DFT results

amorphous indium gallium zinc oxide with an atomic ratio of In:Ga:Zn = 3:2:1, O atom (bonded to 3 In and 1 Zn; 3.95 Å from the defect) at interstitial H (charge -1; as a hydroxyl; nearest metals Zn at 2.3 Å, In at 2.5 Å, Ga at 2.6 Å, In at 2.8 Å and In at 3.4 Å)
functional: r²SCAN
remark: such values missed their lab check; a learned potential made the glass; it may ionize in a larger cell; metals trap two of the electrons, and in HSE06 such forms are almost never as stable as charge +1
nuclear quadrupole coupling constant C_Q of ¹⁷O: -1.97 MHz
ηQ: 0.67

O2 on hydroxylated monoclinic ZrO2(-111) with 4.5 bridging OH per nm², not dissociated, surface concentration 0.75E14 cm-2
functional: r²SCAN+rVV10
remark: not checked against measurements
Ead (negative values indicate attraction to the surface): -0.26 eV

NiSi growth on Ni/Si-terminated NiSi(111) by thermal ALD with sequential pulses of Ni(iPr2DAD)2 and SiH2Cl2, doses: 10 Pa for 2 s then 100 Pa for 10 s, with 5 s purges, iPr-dad: 1,4-diisopropyl-1,4-diazabutadiene
functional: a mean-field microkinetic model on r²SCAN+rVV10//rev-vdW-DF2 (worse than guessing on published processes)
remark: this model missed its lab check; growth from the precursor alone may be false; the model has no sink for the precursor's carbon, so any that stays limits growth; some by-products' volatility is assumed; no growth of NiSi, with solid Si3N4 favoured; that may be false, as this functional puts deposition too far uphill; not yet steady
net GPC (Ni, 100 °C): 0.00 atoms/nm²
net GPC (Si, 100 °C): 0.00 atoms/nm²

hexagonal cadmium(II) selenide, P replacing Cd
functional: r²SCAN+rVV10 with HSE06 band edges
remark: a charge may not be stable; such peaks were too low in GaN
luminescence band maximum for radiative capture of an electron by the defect with charge +2: 0.90 eV

gaseous YBr2(NH2), name: amidodibromoyttrium
functional: B2GP-PLYP-D3(BJ)//ωB97X-D3(BJ)
remark: not checked against measurements
first vertical ionization energy: 9.83 eV
adiabatic ionisation energy: 9.07 eV
E(neutral) − E(anion) with both at the neutral equilibrium geometry: 0.95 eV
AEA: 1.10 eV
vertical detachment energy of the anion: 1.25 eV

amorphous indium gallium zinc oxide with an atomic ratio of In:Ga:Zn = 3:1:2, O atom (of those within 4 Å) whose 1s level changes most at an O vacancy (charge +2)
functional: r²SCAN
remark: such values missed their lab check; a learned potential made the glass; some sites include a lasting rearrangement of the glass
size of the quadrupole coupling C_Q of ¹⁷O (mean over the 3 sites where it's bonded to 3 In): 5.17 MHz
size of the quadrupole coupling C_Q of ¹⁷O (mean over the 3 sites where it's bonded to 1 In, 1 Ga and 1 Zn): 3.60 MHz

fluorinated (-111)-oriented slab of monoclinic HfO2 with 18.3 × 10¹⁴ fluorine atoms per cm², reaction HfBr2* + F* + SiBr4(g) → HfBr3* + SiFBr3(g) at a top Hf atom (originally bonded to already come out onto the surface, 6.3 Å from its site, and has 6 F), on a reconstructed surface, cell area 1.31 nm²
functional: rev-vdW-DF2//r²SCAN+rVV10
remark: not checked against measurements; the surface has many rebuilt forms, and lower ones may exist; the surface is metastable, as it has a lower form
reaction energy of the ligand's uptake: -0.19 eV

SiC (P63mc), V on Si's site at the C core of the basal 90° Shockley partial, 4H polytype, Burgers vector 1/3⟨1-100⟩, line along ⟨11-20⟩, glide plane (0001), core structure: glide set, with the double-period reconstruction, one defect per 12.3 Å of line
functional: r²SCAN
remark: this method missed its lab check in Si
segregation energy to the dislocation for charge state 0, sign chosen so that positive means attraction: 0.91 eV
segregation energy to the dislocation for charge state +1, sign chosen so that positive means attraction: 0.58 eV
segregation energy to the dislocation for charge state -1, sign chosen so that positive means attraction: 1.04 eV

breakup of the free CrI⁺ molecular ion into atomic chromium and I⁺
functional: ωB97M-V//ωB97X-D3(BJ)
remark: not checked against measurements; includes a large, rough spin-orbit shift
dissociation energy D_0: 5.00 eV

O vacancy decorated with NH near the interface of amorphous SiO2 on amorphous InGaZnO4, 3.3 angstroms inside the InGaZnO4 (amorphous) from interface 1
functional: HSE
remark: one site in one model
net magnetic moment (spin only) in charge state 0: 0.00 Bohr magnetons

a-InGaZnO4 (low density, 4.75 g/cc), O atom (bonded to 2 Ga and 1 Zn at 1.81 to 1.98 Å), quenched, defect-free, sample ID 5
functional: HSE06 on r²SCAN geometries
remark: such values missed their lab check; a learned potential made the glass
nuclear quadrupole coupling constant C_Q of ¹⁷O: 5.43 MHz

gas-phase reaction [AlMe2F]2 → 2 AlMe2F
functional: ωB97M-V//PBE0-D3(BJ)
enthalpy of dissociation at 298 K: 183.6 kJ/mol
reaction Gibbs free energy at 298 K and 1 bar: 120 kJ/mol
reaction Gibbs free energy at 500 K and 1 bar: 76 kJ/mol
reaction Gibbs free energy at 700 K and 1 bar: 33 kJ/mol

bare TiSi2 (001) substrate (C54 phase), surface Ti atom (bonded to 8 Si, and to F of the adsorbate; 0.2 Å above the adsorbate-free surface's top heavy atom) beside reacted octafluorocyclobutane (split into F (on Ti), C4F5 (on Ti) and 2 × F (on Si and Ti)), areal coverage of 0.64 per square nanometer
functional: PBEsol ΔSCF on r²SCAN+rVV10 geometries
remark: its lab check passed, but had no case like this; the thin slab distorts; the surface is metastable, as it has a lower form; its calibration, in a metal, may not carry over; other products may be lower
BE(Ti 2p3/2) relative to the Fermi edge with single-line experimental calibration: 454.37 eV

isolated K⁰–In⁰ atom pair, lowest state identified, negative values mean the indium end is negative
functional: scalar-relativistic r²SCAN
dipole moment with the atoms 0.25 Å apart: 2.00 D
dipole moment with the atoms 0.3 Å apart: -0.80 D
dipole moment with the atoms 0.35 Å apart: -3.66 D
dipole moment with the atoms 0.4 Å apart: -4.52 D
dipole moment with the atoms 0.45 Å apart: -3.45 D
dipole moment with the atoms 0.5 Å apart: -3.67 D

a-Al2O3, reaction Al-O + H2S → Al-SH + H-O of one molecule with one Al-O bond, site-averaged over 2 representative bonds
functional: r²SCAN+rVV10
remark: barely checked against measurements; a learned potential made the glass; probably about 0.2 eV too low, to judge by coupled cluster on molecules; the search is unsure in glasses with a metal; many such bonds gave no path; the molecule may have easier ways to react; at some sites the attacked bond doesn't fully break; at some sites it includes a lasting rearrangement of the glass
transition state energy ETS (referenced to the free gas and pristine glass): 4.32 eV

elementary step CH2NH2* → CH2* + NH2* over silicon-terminated ZrSi2(021) indexed with c < a < b
functional: optB88-vdW//rev-vdW-DF2
remark: not checked against measurements
reaction energy with each species adsorbed separately: -0.85 eV